Fe4CoGa [P4/mmm], Zn substituting for Ga, 1 in 4 | r2SCAN+rVV10 | substitution energy: 0.32 eV
monoclinic Al2Ge2O7 [No. 11], Sb at the Ge position (site 1 of 2), 1 out of 8 | HSE06 | substitution energy: 2.94 eV
orthorhombic RuB2, Cu at the Ru position, 1 out of 8 | PBEsol | substitution energy: 2.84 eV
rhombohedral In3Te4 [No. 166], Mg at the In position (site 2 of 2), 1 out of 12 | HSE06+D3(BJ) | substitution energy: -0.89 eV
NbS2 [P-6m2], As substituting for S (site 3 of 4), 1 in 24 | MACE-MPA-0 (machine-learned potential) (remark: doubtful: it includes the strain energy of another functional's geometry) | substitution energy: 1.98 eV
TeSe2, P at the Se position in a sheet, 1 out of 24 | r2SCAN (remark: doubtful: it includes the strain energy of another functional's geometry) | substitution energy: 0.92 eV
triclinic In2ZnS2Se2 [No. 1], As at the S position (site 2 of 2), 1 out of 10 | r2SCAN | substitution energy: 1.96 eV
CuIn2AsSe2 [I-4m2], Sb substituting for Se, 1 in 10 | r2SCAN+SOC | substitution energy: 1.52 eV